{"formula": "Hf2SnGeO8", "sg": "Imm2, #44", "xc": "TPSS", "remark": "doubtful: it includes the strain energy of another functional's geometry", "ΔE vs. Immm order [meV atom⁻¹]": 25.79}
{"formula": "La2SbSe", "sg": "Fd-3m, #227", "xc": "PET-OMat-S (machine-learned potential)", "bulk modulus K [GPa]": 59}
{"formula": "Rb2CaMgSb2", "sg": "P-4m2, #115", "xc": "vdW-DF3-opt2", "electron band mass [m0]": 0.15}
{"formula": "MgZrCoIn", "sg": "F-43m, #216", "case": "with the lattice vectors of MgZrIrIn", "xc": "DFT (r2SCAN)", "bulk modulus K [GPa]": 0}
{"formula": "V3In", "sg": "P63/mmc, #194", "lab value": "V3In (phase not stated): band gap 0 eV (a metal, no gap)", "xc": "r2SCAN+rVV10", "computed VBM–CBM gap [eV]": 0.00}
{"formula": "TiVMoGa4", "sg": "I-4m2, #119", "xc": "PET-OMAD-S (machine-learned potential)", "lowest ω_opt(Γ) (< 0 if imaginary) [cm-1]": 89.89}
{"formula": "KRuO3", "sg": "R-3, #148", "xc": "PBEsol+DMFT", "largest lasting magnetic moment of any d shell in the paramagnetic regime [μB]": 0.268, "largest instantaneous d-shell moment m_inst [μB]": 1.653, "quasiparticle mass enhancement": 1.270}
{"formula": "CmS2", "sg": "P21/m", "xc": "DFT (PBEsol)", "formation energy per atom [eV atom⁻¹]": -1.71}